Calculated properties

tetragonal FeOPdTe (P4/nmm); PBEsol; elastic constant C13 29.97 GPa; elastic constant C33 157.9 GPa; elastic constant C44 10.55 GPa; largest spin moment on one atom 2.724 μB; Poisson's ratio (Hill average) 0.361
C54 Si2Ti (Fddd), -3.6% isotropic strain within the (001) plane; PBEsol+DMFT; largest lasting moment of a d shell in the paramagnet 0.072 μB; largest instantaneous moment of a d shell 1.645 μB; mass enhancement of the quasiparticles 1.090
rhombohedral GeTe, applied [11-20]–[1-100] shear of +3.6%; PBEsol; lowest optical phonon at the zone centre (negative if imaginary) 68.29 cm⁻¹
tetragonal Ag5LiO8Sb2 (P-4); AM05; formation energy -0.6 eV/atom
MgBeCd4Se2Te4 (C2); r2SCAN (remark: without LO-TO splitting); highest zone-center phonon 407 cm-1
tetragonal GeN4SiZn2 (I-4); PET-OMat-S (machine-learned potential); bulk modulus 174 GPa
tetragonal ordered PtTa0.75Nb0.25 (I4/mmm), using the Pt4NbV3 cell parameters; r2SCAN; lowest optical phonon at the zone centre (negative if imaginary) 96.88 cm⁻¹
hexagonal CuGe2La2Pd (P-6m2), +0.8% axial strain in the [1-100] direction; PBEsol (remark: without LO-TO splitting); highest zone-center phonon 231 cm-1
tetragonal As2Cd (I4_122); r2SCAN; shear modulus (Hill average) 22.03 GPa; Young's modulus (Hill average) 56.81 GPa; elastic constant C11 52.92 GPa; elastic constant C12 38.93 GPa; elastic constant C13 34.27 GPa; elastic constant C33 92.44 GPa
monoclinic Ga2S3, +2.4% isotropic strain within the (001) plane; r2SCAN+D4; mean electronic relative permittivity 5.321; long-wavelength refractive index (mean over directions) 2.307 [observed: unstrained Ga2S3 (γ, F-43m): electronic permittivity 5.8 (298 K, infrared reflectivity)]
RbTaF6 (Fm-3m), +1% uniaxial strain along [111]; PBEsol; static dielectric constant 4
monoclinic AlGa2InP4 (C2/m); OFR2; density of states within about 0.2 eV of the Fermi level 0.330 states/eV per atom
orthorhombic AlB2GaP4 (Amm2); MACE-MPA-0+D3(BJ) (machine-learned potential) (remark: without LO-TO splitting); highest zone-center phonon 492 cm-1
cubic InY (Pm-3m), using the YAg cell parameters; HSE06; density of states within about 0.2 eV of the Fermi level 0.341 states/eV per atom; mean Fermi velocity 5.107 10⁵ m/s
orthorhombic CaO6Pb2Pt (Cmmm), +1.5% axial strain in the [100] direction; HSE06; energy relative to the unstrained cell 1.883 meV/atom; uniaxial stress, positive in tension 2.915 GPa
tetragonal BaHHgP (P4/nmm); HSE06 (remark: doubtful: the gap is so narrow that the bands may be inverted); electron effective mass 0.18 m_e